formula & space group & system & theory & remark & result \\
\hline
Fe1 Ir1 Ni6 & P4/mmm, #123 & - & LDA & - & polycrystalline longitudinal elastic wave velocity vl 5.868 km/s; isotropic aggregate VS 3.017 km/s; θD from elastic constants 456.6 K \\
As1 In3 S3 & P2_1/m, #11 & - & PBEsol & - & θD from elastic constants 261.9 K \\
In2Si2O7 & C2/m & -4.5% biaxial strain in the (010) plane, other dimensions held & AK13 & - & average electron effective mass 0.49 m_e \\
Ga2NAs & R3m & +1.6% biaxial strain in the (0001) plane & r²SCAN & - & a 3.652 Å; c-axis lattice parameter 17.85 Å; density ρ 5.518 g cm⁻³; mean distance to the closest neighbouring atom 2.106 Å; shortest N nearest-neighbour distance 1.950 Å; longest N bond length in the first coordination shell 2.174 Å \\
Ag3 Au2 Pt4 & C2/m, #12 & - & PBEsol & - & heat of formation 0.0 eV atom⁻¹ \\
SrSc2S3O & Cmc21 & - & optB88-vdW & - & calculated direct band gap 1.088 eV \\
ordered In0.75Ga0.25Te0.5S0.5 & F222, #22 & - & PBEsol & - & lowest ω_opt(Γ) (< 0 if imaginary) -54.57 cm⁻¹ \\
Ti5Rh4Pt & P4/mmm & - & PET-OMat-S (machine-learned potential) & - & lowest ω_opt(Γ) (< 0 if imaginary) 42.52 cm⁻¹ \\
Ag1 In1 Se1 Te1 & R3m, #160 & under biaxial strain of -2.4% in the (0001) plane & PBEsol & - & V/N 30 Å³ per atom \\
Mg6 W1 & Fm-3m, #225 & - & r²SCAN & - & electronic density of states near the Fermi level (within about 0.2 eV) 1.117 states/eV per atom; Hill-averaged shear modulus GH 28.90 GPa; VRH-averaged elastic modulus E 74.23 GPa; elastic tensor component C11 79.29 GPa; elastic tensor component C12 46.37 GPa; elastic tensor component C44 42.12 GPa \\
CmS2 & P2_1/m, #11 & - & r²SCAN & - & calculated Eg 0.0 eV \\
As1 C2 Hg1 Nb4 & P-6m2, #187 & - & PET-OMAD-S (machine-learned potential) & - & elastic tensor component C44 107.9 GPa; ν (Hill average) 0.275; polycrystalline longitudinal elastic wave velocity vl 5.644 km/s; isotropic aggregate VS 3.144 km/s; θD from elastic constants 425.5 K \\
Mo1 S2 & Pa-3, #205 & under an applied pressure of 2 GPa & mBEEF & doubtful: it includes the strain energy of another functional's geometry & ΔH relative to the 1T polytype 176.2 meV atom⁻¹ \\
ordered Cd0.5Zn0.5O & I4_1/amd, #141 & - & r²SCAN & - & V/N 12 Å³ per atom \\
Hg3PI3 & Pm & on the lattice of Hg3AsI3 & mBJ & - & calculated Eg 1.3 eV \\
Ag12 In3 Ni1 & P4/mmm, #123 & uniaxial strain ε = -2.4% along [001] & r²SCAN & - & V/N 18 Å³ per atom \\